Simulation summary

crystal  case  theory  remark  Fermi level relative to the conduction band minimum of the undoped host at the same electron concentration with a jellium background [eV]
heavily hafnium-doped ZnO (P63mc, 6.25% of the zinc replaced, 2.6×10²¹ dopant atoms/cm³)  neutral dopants arranged periodically, fixed undoped r2SCAN cell, without spin-orbit interaction  TASK on r2SCAN geometries  not checked against measurements  2.439